{"formula": "ZnSe0.5625Te0.4375/Hg0.5625Zn0.4375S0.6875Te0.3125 on InP(110)", "xc": "HSE06 with spin–orbit coupling", "electron barrier from the first layer into the second [eV]": -1.084, "hole barrier from the first layer into the second [eV]": 0.021, "calculated first layer's gap [eV]": 1.840, "calculated second layer's gap [eV]": 0.777}
{"formula": "MgSe/Cd₀.₀₆₂₅Zn₀.₉₃₇₅Te (substrate: Hg₀.₁₂₅Mg₀.₈₇₅Se(001))", "xc": "HSE06 with spin–orbit coupling", "electron barrier from the first layer into the second [eV]": 0.319, "hole barrier from the first layer into the second [eV]": -1.887, "calculated first layer's gap [eV]": 3.496, "calculated second layer's gap [eV]": 1.928}
{"formula": "Ga₀.₈₁₂₅In₀.₁₈₇₅N/Ga₀.₁₈₇₅Al₀.₈₁₂₅N (substrate: GaN(0001))", "xc": "HSE06 with spin–orbit coupling", "electron barrier from the first layer into the second [eV]": 1.560, "calculated first layer's gap [eV]": 2.385, "calculated second layer's gap [eV]": 4.669}
{"formula": "GaAs0.125Sb0.875/In0.875Al0.125As on GaAs0.125Sb0.875(001)", "xc": "HSE06 with spin–orbit coupling", "electron barrier from the first layer into the second [eV]": -0.612, "hole barrier from the first layer into the second [eV]": 0.582, "calculated first layer's gap [eV]": 0.570, "calculated second layer's gap [eV]": 0.540}
{"formula": "Al₀.₂₅In₀.₇₅P/InP (substrate: InP(110))", "xc": "HSE06 with spin–orbit coupling", "electron barrier from the first layer into the second [eV]": -0.226, "hole barrier from the first layer into the second [eV]": -0.058, "calculated first layer's gap [eV]": 1.668, "calculated second layer's gap [eV]": 1.384}
{"formula": "YInO3/KTaO3 on KTaO3(001)", "xc": "a dielectric-dependent hybrid with spin–orbit coupling", "remark": "this method failed a lab check: barrier for electrons", "electron barrier from the first layer into the second [eV]": -1.239}
{"formula": "ZnSe/ZnSe₀.₇₅S₀.₂₅ (substrate: MgS(001))", "xc": "HSE06 with spin–orbit coupling", "electron barrier from the first layer into the second [eV]": 0.026, "hole barrier from the first layer into the second [eV]": 0.082, "calculated first layer's gap [eV]": 2.323, "calculated second layer's gap [eV]": 2.432, "experiment": "the interface of ZnS0.25Se0.75 with ZnSe: conduction band offset 10 meV (in size), valence band offset 170 meV (in size)"}
{"formula": "InSb₀.₀₆₂₅As₀.₉₃₇₅/Ga₀.₇₅Al₀.₂₅Sb (substrate: GaSb(001))", "xc": "HSE06 with spin–orbit coupling", "electron barrier from the first layer into the second [eV]": 1.083, "hole barrier from the first layer into the second [eV]": -0.411, "calculated first layer's gap [eV]": 0.208, "calculated second layer's gap [eV]": 0.880}
{"formula": "Ge₀.₁₅₆₂₅Si₀.₈₄₃₇₅/Sn₀.₀₃₁₂₅Si₀.₉₆₈₇₅ (substrate: Si(110))", "xc": "HSE06 with spin–orbit coupling", "electron barrier from the first layer into the second [eV]": -0.068, "hole barrier from the first layer into the second [eV]": 0.023, "calculated first layer's gap [eV]": 0.993, "calculated second layer's gap [eV]": 0.948}
{"formula": "In0.5Al0.1875Ga0.3125P/GaAs on GaAs(001)", "xc": "HSE06 with spin–orbit coupling", "electron barrier from the first layer into the second [eV]": -0.294, "hole barrier from the first layer into the second [eV]": -0.562, "calculated first layer's gap [eV]": 2.160, "calculated second layer's gap [eV]": 1.304}
{"formula": "LaScO₃/KSb₀.₂₅Ta₀.₇₅O₃ (substrate: SrHfO₃(001))", "xc": "a dielectric-dependent hybrid with spin–orbit coupling", "remark": "this method failed a lab check: barrier for electrons", "electron barrier from the first layer into the second [eV]": -2.406}
{"formula": "Ga₀.₇₅Al₀.₂₅As/AlSb₀.₁₈₇₅P₀.₈₁₂₅ (substrate: GaAs(001))", "xc": "HSE06 with spin–orbit coupling", "electron barrier from the first layer into the second [eV]": -0.412, "hole barrier from the first layer into the second [eV]": 0.310, "calculated first layer's gap [eV]": 1.623, "calculated second layer's gap [eV]": 1.522}